Calculated properties

compound & symmetry & case & functional & remark & result \\
\hline
N5 Ta1 Ti3 Zr1 & I4mm & - & RPBE & - & density of states within about 0.2 eV of the Fermi level 0.400 states/eV per atom \\
zirconium disulfide & - & 2D form, uniaxial strain of +4.8% in the sheet plane, transverse to the shortest primitive vector & revPBE & - & electron affinity 5.1 eV \\
Sc1 Se2 Tl1 & R-3m & uniaxial strain ε = -1.2% along [0001] & r²SCAN & without LO-TO splitting & top optical phonon 264 cm⁻¹ \\
Mo2 S3 Se1 & R3m & (0001)-plane biaxial strain: -2% & PBE+D3(BJ) & - & volume 17 Å³ per atom \\